First-principles data

one-shot HSE06 on r2SCAN+rVV10 orbitals and geometries run on vacuum-separated ZrO2 (001) slab containing 6 cation planes and constructed from the non-centrosymmetric orthorhombic structure (space group Pca2_1), polar c direction, ε_∥ = -3% (biaxial), both faces bare, their signs taken from the polarization as cut (remark: not checked against measurements; the film left that phase as it relaxed, and what it became depends on the search; the k-mesh can miss a band edge) finished: ionisation energy (polarization's positive face) = 8.56 eV, ionisation energy (polarization's negative face) = 8.56 eV, electron affinity (polarization's positive face) = 3.27 eV, electron affinity (polarization's negative face) = 3.27 eV, calculated band gap (counting any surface states) = 5.3 eV
one-shot HSE06 on r2SCAN+rVV10 orbitals and geometries run on vacuum-separated Hf0.5Zr0.5O2 (111) slab containing 5 cation planes and constructed from the non-centrosymmetric orthorhombic structure (space group Pca2_1), c is the polar axis, cation planes alternate between Hf and Zr, per 1×2 cell of 91 Å²: 1 × F⁻ addition on the positive surface, 1 × O-to-F exchange on the negative surface (remark: not checked against measurements; the k-mesh can miss a band edge) finished: ionisation energy (polarization's positive face) = 7.28 eV, ionisation energy (polarization's negative face) = 7.86 eV, electron affinity (polarization's positive face) = 2.47 eV, electron affinity (polarization's negative face) = 3.04 eV, calculated band gap (counting any surface states) = 4.8 eV
one-shot HSE06 on r2SCAN+rVV10 orbitals and geometries run on a free-standing (112) film of 8 cation layers cut from tetragonal (P42/nmc) HfO2, indexed on a 3.6 × 3.6 × 5.2 Å cell, with 1 × (O replaced by NH) on each face per 36 Å² cell (remark: this method missed its lab check; it may have no barrier to the lower form; sensitive to the arrangement of H; only metastable; the k-mesh can miss a band edge) finished: ionisation energy (from the bulk band edge, mean of both faces) = 8.07 eV
one-shot HSE06 on r2SCAN+rVV10 orbitals and geometries run on freestanding anatase (I41/amd) TiO2 (100) slab with 8 cation layers, 2×1 slab model with a 72 Å² cross section, 4 HF added to each of its two faces (remark: this method missed its lab check; sensitive to the arrangement of H; the k-mesh can miss a band edge) finished: ionisation energy (from the bulk band edge, mean of both faces) = 8.73 eV